First-principles data

Calculations on the reaction MoCl* + H* → Mo* + HCl* on Si-terminated hexagonal MoSi2(10-11) with rev-vdW-DF2 (remark: the saddle is mainly another motion than the bond's breaking) yield a Mo-Cl separation at the saddle point for the dissociating bond of 4.77 angstrom, a dTS(Cl-H), forming bond of 1.31 angstrom, a rigid-slab imaginary frequency at the first-order saddle point, given as a positive number of 111 1/cm, a net Bader charge of the adsorbate at the transition state of -0.03 e and a ZPE correction to the forward barrier of -0.03 eV. Calculations on the reaction Mo((CH3)3CN)2Cl2* + Al(CH3)2* → Mo((CH3)3CN)2Cl* + Al(CH3)2Cl* on Mo(110) with rev-vdW-DF2 (remark: a lower path, on which other bonds change too, may exist; the barrier may be far too high, as the path may not begin at the reactant's lowest pose; further bonds break past the saddle) yield a Mo-Cl separation at the saddle point for the dissociating bond of 2.98 angstrom, a dTS(Cl-Al), forming bond of 2.86 angstrom, a rigid-slab imaginary frequency at the first-order saddle point, given as a positive number of 98 1/cm, a net Bader charge of the adsorbate at the transition state of -1.94 e and a ZPE correction to the forward barrier of -0.04 eV.